Simulation summary

Within HSE06-D3(BJ) on r²SCAN+rVV10 geometries, one Ne atom on free-standing monolayer h-BN with a triangular 16-atom hole (ten B and six N) whose 12 rim atoms are replaced by O (the relaxed defect's two sides differ, and one is called the upper) (remark: r2SCAN+rVV10 missed its lab check on the few such cases measured) is found to have an adsorption energy (in its physisorption well on the upper side, negative if bound) of -0.013 eV.
the atomic N adsorbate on the Si-terminated NbSi2 (10-12) facet (1.0 N atoms/nm², most stable site) was studied in RPBE on rescaled rev-vdW-DF2 geometries (remark: the same calculation in rev-vdW-DF2 missed its lab check on pure metals), where its adsorption energy (N taken from gaseous NH3 minus 3/2 H2, negative if exothermic) equals 0.01 eV.